Calculated properties

We ran r2SCAN on Ni substituting for Ge in tetragonal magnesium germanium arsenide (I$\bar{4}$2d) (1/8 substitution) and found that its a is 5.968 Å, its c-axis length is 10.93 Å, its mean dopant-site bond length (CN = 4) is 2.285 Å and its ΔV/V (per-atom volumes) is -1.372 %.
We ran PBEsol on tetragonal disilicon carbide (100) (I$\bar{4}$m2) (d$_{slab}$ = 8.1 Å) and found that its specific surface energy is 1.56 J/m^2.
When tetragonal Mg$_{2}$Hg$_{3}$Te$_{4}$Se (I$\bar{4}$m2) is calculated with r2SCAN, the atomic volume is 33.1 Å³ per atom.
When orthorhombic SrCaAuZn (Amm2) is calculated with PBEsol+D3, the electronic DOS in a window of about ±0.2 eV centered on the Fermi energy is 0.650 states/eV per atom and the avg. Fermi velocity v$_{F}$ is 4.274 10⁵ m/s.
We ran r2SCAN on monoclinic BaCuBiSe$_{3}$ (P2$_{1}$/m) and found that its formation energy is -1.03 eV atom⁻¹.
When Ir4SeO7 (R-3) (close pair) is calculated with r2SCAN, the minimum Se–Se separation is 2.393 Å.
When Ba3InO (Pm-3m) is calculated with LDA, the electronic DOS in a window of about ±0.4 eV centered on the Fermi energy is 0.804 states/eV per atom.
When rhombohedral ordered Mg$_{0.4}$Cd$_{0.6}$S (11$\bar{2}$0) (R$\bar{3}$m) (d$_{slab}$ = 7.5 Å) is calculated with PBEsol, the specific surface energy is 0.76 J/m^2.
When a neutral Sn vacancy (site 1 of 4) in Sn4GeS4Se (Cm) (30-atom cell, from the pure elements) is calculated with OFR2 (remark: doubtful: it includes the strain energy of another functional's geometry), the formation energy E$_{f}$ is 0.34 eV.
When monoclinic In$_{4}$Al$_{3}$As$_{2}$Sb$_{5}$ (Cm) is calculated with r2SCAN, the a is 7.664 Å, the b-axis lattice constant is 4.425 Å and the c-axis length is 25.51 Å.
We ran r²SCAN+rVV10 on Sc substituting for Hf in cubic hafnium pyrovanadate (Pa$\bar{3}$) (1/4 substitution) and found that its substitutional energy is 3.13 eV.
We ran PBEsol on a neutral Ti interstitial in TiSn3S8 (R-3m) (24-atom cell, from the pure elements) (remark: doubtful: a label or description may not fit the structure that was computed) and found that its formation energy E$_{f}$ is -3.55 eV.
When orthorhombic Na$_{2}$MnBr$_{2}$Cl$_{2}$ (Pmm2) is calculated with HSE06, the atomic volume is 27.2 Å³ per atom.
When Ga substituting for Co in CoCu6Al (Pmmm) (1 in 4) is calculated with HSE06, the electronic DOS in a window of about ±0.4 eV centered on the Fermi energy is 0.241 states/eV per atom, the spin polarization near E$_{F}$ is -0.70 %, the net μ$_{spin}$ per cell is 2.049 μB and the highest spin magnetic moment among all atomic sites is 2.041 μB.
When Zn substituting for Si in monoclinic Sc$_{4}$SiAsS$_{2}$ (P2/m) (1/4 substitution) is calculated with r2SCAN, the a is 6.543 Å, the b-axis lattice constant is 3.747 Å, the c-axis length is 6.617 Å, the mean dopant-site bond length (CN = 6) is 2.724 Å and the ΔV/V (per-atom volumes) is -0.339 %.
When Mo substituting for Sn in tetragonal strontium orthostannate (P4$_{2}$/ncm) (1/4 substitution) is calculated with r2SCAN (remark: doubtful: differences from other cells or methods may come from unequal k-meshes, smearings or other settings), the highest spin magnetic moment among all atomic sites is 1.205 μB.